DFT results

Sr3SSe2 (space group P-3m1) by DFT (PBEsol) => static dielectric constant 11.5
NaH3N3C3O3Cl (space group R3m), biaxial ε∥ = -1.5%, (0001) plane by r2SCAN+D4 => static dielectric constant 4.0
K2GeCl6 (space group I4/m) by r2SCAN meta-GGA => static dielectric constant 7.0
Cs2MgI2Cl2 (space group I4/mmm), under uniaxial strain of -2.25% in the [100] direction, other dimensions fixed by DFT (PBEsol) => static dielectric constant 7.8
Ag3ScCl6 (space group R-3) by r2SCAN+D3(BJ)-ATM => static dielectric constant 10.9
CaHOF (space group R3m), +1.6% equibiaxial strain in (0001), other strain components zero by r2SCAN+D4 => static dielectric constant 5.3
calcium pyrovanadate (Ca2V2O7) (space group P-1) by DFT (PBEsol) => static dielectric constant 14.5
ZrPbO4 (space group I-4m2) by DFT (PBEsol) => static dielectric constant 14.7
Ga2Sc3N5 (space group C2/m) by DFT (PBEsol) => static dielectric constant 74.6
Sr2PdO4 (space group Cmmm) by r2SCAN+D3(BJ) (remark: doubtful) => static dielectric constant 11.5
Cu2GaBTe4 (space group I-4), -0.5% uniaxial strain along [100] by r2SCAN meta-GGA (remark: doubtful) => static dielectric constant 12.6
InGaAl3As5 (space group Imm2) by r2SCAN meta-GGA => static dielectric constant 11.7